We ran scalar-relativistic MP2 on an isolated C⁰–Ne⁰ atom pair (lowest electronic state found, relative to the separated-atom limit) (remark: not checked against measurements) and found that its interaction energy at a separation of 0.3 Å is 670.1 eV, its interaction energy at a separation of 0.35 Å is 477.7 eV, its interaction energy at a separation of 0.4 Å is 342.1 eV, its interaction energy at a separation of 0.45 Å is 246.1 eV, its interaction energy at a separation of 0.5 Å is 178.4 eV and its interaction energy at a separation of 0.6 Å is 96.55 eV.
We ran scalar-relativistic MP2 on an isolated Si⁰–Te⁰ atom pair (lowest electronic state found, relative to the separated-atom limit) (remark: not checked against measurements) and found that its interaction energy at a separation of 2 Å is -3.811 eV.
We ran scalar-relativistic ωB97M-V on an isolated O⁰–S⁰ atom pair (lowest electronic state found, relative to the separated-atom limit) (remark: not checked against measurements) and found that its interaction energy at a separation of 0.1 Å is 9596.5 eV, its interaction energy at a separation of 0.125 Å is 6742.7 eV, its interaction energy at a separation of 0.15 Å is 4988.5 eV, its interaction energy at a separation of 0.2 Å is 2990.4 eV, its interaction energy at a separation of 0.25 Å is 1903.8 eV and its interaction energy at a separation of 0.3 Å is 1259.8 eV.
We ran scalar-relativistic ωB97M-V on an isolated Cr⁰–Nb⁰ atom pair (lowest electronic state found, relative to the separated-atom limit) (remark: not checked against measurements) and found that its interaction energy at a separation of 0.6 Å is 920.0 eV, its interaction energy at a separation of 0.7 Å is 525.6 eV, its interaction energy at a separation of 0.8 Å is 292.8 eV, its interaction energy at a separation of 0.9 Å is 166.0 eV, its interaction energy at a separation of 1 Å is 95.57 eV and its interaction energy at a separation of 1.1 Å is 54.95 eV.